DFT results

- MnPtHfO₆ (P4₂nm, No. 102): r²SCAN+U Curie Weiss temperature -48 K
- MgFe₂P₂ (I4/mmm, No. 139): r2SCAN (remark: With all its spins parallel, the crystal lies 7.9 meV per spin above this order in r2SCAN, which is far less than in the model. So its spins don't follow the model, and none of these values can be relied on) Curie Weiss temperature -379 K